Computed values

r2SCAN+rVV10 run on Fe-doped rocksalt AlN with 8.33% of the cation sites substituted, fully relaxed Al44Fe4N48 supercell, one special quasi-random structure (remark: an electronic state is unsure) finished: effective coordination number of Al = 6.0, mean bond length of Al = 2.022 Å, effective coordination number of Fe = 6.0, mean bond length of Fe = 2.084 Å, effective coordination number of N = 6.0, mean bond length of N = 2.027 Å
r²SCAN run on B2 Hf1 (space group #191), vacancy-mediated Mg diffusion, replacing hafnium, with a hafnium-site vacancy as its partner (remark: not checked against measurements; may not be converged with the cell's size) finished: solute-vacancy binding energy (positive if they attract) = -0.39 eV
HISS run on alpha-quartz SiO2 (space group P3221), As on Si's site next to Zr on Si's site, net spin 1 μB at charge 0 and 0 μB at charge -1 (remark: one charge is never the lowest (negative U); such values missed their lab check) finished: relaxation energy (charge 0, from the geometry of charge -1) = 1.94 eV, Huang Rhys factor (charge 0, from the geometry of charge -1) = 80, effective phonon energy (charge 0, along the 0/-1 configuration coordinate) = 21 meV, relaxation energy (charge -1, from the geometry of charge 0) = 2.33 eV, Huang Rhys factor (charge -1, from the geometry of charge 0) = 93, effective phonon energy (charge -1, along the 0/-1 configuration coordinate) = 22 meV
PBEsol ΔSCF on r2SCAN+rVV10 geometries run on Rh(111) (clean surface), C atom (bonded to 3 H and N) of intact adsorbed HNEtMe, adsorption density 1.01 nm⁻² (remark: not checked against measurements) finished: core-level C 1s binding-energy shift (relative to C bonded to 3 H and N in gaseous HNEtMe, after adding the adsorbate-free surface's work function) = -0.62 eV